Calculated properties

| crystal | space group | method | modulus of rigidity (G) [GPa] | tensile modulus [GPa] |
|---|---|---|---|---|
| InS | C2/m | r2SCAN | 17 | 42 |
| Fe₃Gd₂Ni₇ | Cmmm | r2SCAN | 60 | 158 |